Computed values

SiI₃CH₃* → CH₃* + SiI₃* on hex. MoSi₂(10-11) (Si-term.)
functional: harmonic transition-state theory on r2SCAN+rVV10//rev-vdW-DF2
remark: the same calculation in rev-vdW-DF2 missed its lab check on barriers; the surface itself rearranges; an adsorbate has partly split
log10 of the reverse rate coefficient in s⁻¹ per surface site at 300 °C, for unit coverages of the reacting species: -12.1

the aqueous cleavage of the Si-O bond of SiH(GeH3)2-OH (a cluster model of SiGe) by acid hydrolysis with H3O⁺, 3 further explicit waters, etchant at 1 mol/L, associative path
functional: ωB97M-V/C-PCM//B3LYP-D4
remark: this method missed its lab check; probably too high, as the hydronium must stay beside the bond
ΔGRC relative to isolated reactants (T = 25 °C): 38.4 kJ mol⁻¹
Gibbs free energy of the first transition state (Si-O bond formation and H transfer) relative to the separated reactants at 25 °C: 52.6 kJ mol⁻¹
ΔG of the adduct intermediate with respect to the separate reactants at 25 °C: 49.5 kJ mol⁻¹
free energy of the second transition state (Si–O bond breaking and hydrogen transfer) with respect to the isolated reactants at 25 °C: 52.4 kJ mol⁻¹

initially bare Ir(100), after adsorbing 13.6 Cl per nm², reaction 1/2 Cl2(g) → Cl(surface), 1.18 nm² cell
functional: rev-vdW-DF2//r2SCAN+rVV10
remark: r2SCAN+rVV10 missed its lab check; a rebuilt layer, which a real surface needn't reach
mean ΔE_rxn from zero up to this coverage: -1.38 eV
average ΔE of reaction over the coverage range from 10.2 per nm² to the present coverage: -0.43 eV

α-cristobalite SiO₂(101) slab terminated by 2.4 Me3SiO and 2.4 OH groups per nm² of surface, C atom (in a molecule with no bond to the surface; bonded to 2 H, C and Zn; one of 2 alike) of intact adsorbed ZnEt2, coverage 0.61 per nm²
functional: HSE06 ΔSCF on r2SCAN+rVV10 geometries
remark: its lab check passed, but had no case like this; one of several forms of this termination
C 1s core ionization energy (relative to the vacuum level of the surface with no adsorbate, calibrated using one experimental peak): 288.21 eV